Experiment gives unstrained MnAl12 (1/0 cubic approximant, Im-3) a = 7.5 Å. According to DFT-r2SCAN, G-phase MnAl12 (ε_[111] = +1.5%, uniaxial) has a cell length a of 7.431 angstrom, a crystal density of 3.066 g cm⁻³, an avg. NN distance rNN of 2.647 angstrom, a d_min(Al–first shell) of 2.634 angstrom, a longest Al–X distance (X = first-shell neighbor) of 2.910 angstrom and an average transverse strain of -0.253 %. At the DFT-PBEsol level, Ce2YMn4Sn4 intermetallic (space group Immm) shows a N(E) within ~0.4 eV of EF of 1.846 states/eV per atom, a spin polarization around the Fermi energy of -48.04 % and a maximum local spin moment of 2.853 μ_B.